{"formula": "layered hexagonal GaN co-doped with 8.33 cat% Zn and 8.33 cat% Ti, held flat", "case": "epitaxially strained to the (0001) plane of the wurtzite phase at -2% biaxial strain, single Ga40Zn4Ti4N48 SQS", "xc": "LDA", "remark": "not checked against measurements", "film energy relative to the wurtzite-type film [meV per formula unit]": 577.3}
{"formula": "alpha-quartz SiO2", "sg": "P3221", "case": "N on O's site next to interstitial Na, charge -1, spin 1/2, about C1 symmetry, nucleus: Na with 3 O at 2.25 to 2.27 Å and 1 N at 2.28 Å, part of the defect, 2.8 Å from the atom with the most spin", "xc": "HSE06", "remark": "this charge is never the stable one; the isotropic part lacks core polarization", "isotropic ²³Na HFCC [MHz]": 103, "anisotropic ²³Na hyperfine constant b (A∥ = a + 2b) [MHz]": 8.05}
{"formula": "the gas-phase dissociative ionization e⁻ + ZnCpCl → ZnCl⁺ + Cp + 2 e⁻", "xc": "CCSD(T)//ωB97X-D3(BJ)", "remark": "not checked against measurements", "E_th (thermochemical, 0 K) [eV]": 12.11}
{"formula": "CHOH(ads) on PhEt/Mo(321) (PhEt coverage 1.2 nm⁻²)", "case": "1.67 nm² cell, PhEt: ethylbenzene", "xc": "rev-vdW-DF2", "net QTAIM charge on the adsorbate [e]": -0.71, "ΔΦ (after minus before adsorption) [eV]": 0.06, "highest harmonic vibrational frequency of the adsorbate [cm⁻¹]": 3217}
{"formula": "reaction Ni(CH2CHCH2)(Cp)* → Ni(CH2CHCH2)* + (Cp)* on Ni-terminated δ-Ni2Si(100) (axes b < a < c) precovered with 7.6 H per nm²", "case": "slab cell with a surface area of 1.05 nm²", "xc": "RPBE//rev-vdW-DF2", "remark": "the layer rearranges into a higher form than its reference, and a lower one may exist; it binds differently on the clean surface", "transition-state energy relative to that on the clean surface, both referenced to the gas phase [eV]": 1.44}
{"formula": "SiH3N(CH3)2 on Si-terminated NbSi2(10-12) with 16.3 F atoms per nm² preadsorbed", "case": "slab cell with a surface area of 1.53 nm²", "xc": "RPBE//rev-vdW-DF2", "remark": "the same calculation in rev-vdW-DF2 missed its lab check on clean surfaces; the surface itself rearranges; it may split as it lands; the layer has a lower arrangement that the search missed; may include a further rebuilding of the surface", "chemisorption or physisorption energy (negative if bound) [eV]": 0.08}
{"formula": "β-Si3N4(0001) with NH2 and NH coverages of 6.0 and 6.0 nm⁻²", "case": "gain peak (mostly the symmetric N-H stretch of weakly hydrogen-bonded NH2 bonded to Si) in the infrared difference spectrum (after less before, reacting groups only, field normal to the surface, 20 cm-1 line width) of the step N-H* + HfI4 → N-HfI3* + HI, 1.5 nm² per periodic cell", "xc": "r2SCAN+rVV10", "remark": "such values missed their lab check in r2SCAN+rVV10; the product may have lower forms", "harmonic vibrational wavenumber ν̃ [cm⁻¹]": 3457}
{"formula": "wurtzite AlN", "case": "native aluminum interstitial, charge +3, Cs symmetry, local vibrational mode: the 2nd highest of 2, mostly of atoms other than the defect's Al, in a phonon gap", "xc": "PBEsol at r2SCAN's lattice", "remark": "its lab check passed, but had no case like this", "ω_harm [cm⁻¹]": 589}
{"formula": "amorphous In-Ga mixed oxide with a molar In-to-Ga ratio of 2:1", "case": "O atom (bonded to 1 In and 2 Ga at 1.84 to 2.07 Å), undefected host, quenched structure no. 6", "xc": "r2SCAN", "remark": "such values missed their lab check; a learned potential made the glass", "¹⁷O quadrupole coupling C_Q (eQV_zz/h) [MHz]": 4.01, "EFG tensor asymmetry": 0.50}
{"formula": "Ni(111)/wz-Al0.86Sc0.14N(0001)/Ni(111) heterostructure under short-circuit conditions", "case": "single-domain ordered-alloy slab with 8 cation planes, minority cations forming zigzag chains, fcc nickel strained to fit the slab, atomically abrupt interfaces", "xc": "PBEsol on r2SCAN+rVV10 geometries", "remark": "the same calculation in r2SCAN+rVV10 missed its lab check; includes any change in the interface's bonding", "n-type Schottky barrier for P away from the electrode relative to P toward it [eV]": -0.25}
{"formula": "polar orthorhombic (Pca21) Hf0.5Zr0.5O2 with Mg on 3.12% of the cation sites and W on 3.12% of the cation sites", "case": "stress-free, one quasi-random Hf15Zr15MgWO64 cell, uniform polarization reversal through the tetragonal structure", "xc": "HSE06 on r2SCAN+rVV10 geometries", "remark": "the tetragonal structure is no minimum here, so the path may pass by others", "calculated VBM–CBM gap (at the transition state) [eV]": 4.20}
{"formula": "antiferroelectric PbZrO3", "case": "substitutional tantalum on the zirconium site", "xc": "DD-RSH-CAM", "remark": "this charge state isn't settled", "shortest Ta–O separation, defect charge -4 [Å]": 1.94, "off-centre displacement of the Ta atom at charge -4 [Å]": 0.18}
{"formula": "4-layer GaS stack with AbbA BaaB AccA CaaC stacking", "case": "atomic planes listed from the bottom, A/B/C for anions and a/b/c for cations", "xc": "rev-vdW-DF2", "remark": "not checked against measurements", "out-of-plane distance between the interfacial atomic planes of layers 1 and 2 from the bottom [Å]": 3.157, "out-of-plane distance between the interfacial atomic planes of layers 2 and 3 from the bottom [Å]": 3.119, "out-of-plane distance between the interfacial atomic planes of layers 3 and 4 from the bottom [Å]": 3.157}
{"formula": "C", "sg": "P63/mmc", "case": "(10-10) surface, graphitic structure, 17.0 Å slab, relaxed in the 1×1 cell, a cut that shares one atomic plane's atoms between the two sides, for the C atom 0.62 Å below the outermost atom", "xc": "r2SCAN+rVV10", "remark": "may depend on the slab's thickness; the clean faces are a reconstruction, which may need heat to form", "outward relaxation relative to the bulk-terminated position [Å]": -0.13, "lateral displacement relative to the bulk-terminated position [Å]": 0.43, "Bader effective charge Q [e]": 0.03, "closest C–C separation [Å]": 1.424}
{"formula": "gaseous AlMe(OSiMe3)", "case": "name: methyl(trimethylsiloxo)aluminium", "xc": "binary-encounter-Bethe (BEB) theory on Hartree-Fock orbitals with an ωB97M-V threshold", "remark": "this method missed its lab check", "maximum total ionisation cross section by electron impact [Å²]": 19.1}
{"formula": "reaction Ru(EtCp)(dmpd)(g) + 29/3 O3(g) → Ru(s) + 14 CO2(g) + 9 H2(g) + H2O(g)", "case": "dmpd: 2,4-dimethylpentadienyl", "xc": "optB88-vdW//rev-vdW-DF2", "remark": "this method missed its lab check, putting depositions too far uphill", "ΔE_rxn (electronic) [eV]": -70.23, "ΔG at 200 °C with each gas at 1 bar [eV]": -79.53, "ΔG at 300 °C with each gas at 1 bar [eV]": -81.21, "ΔG at 400 °C with each gas at 1 bar [eV]": -82.91}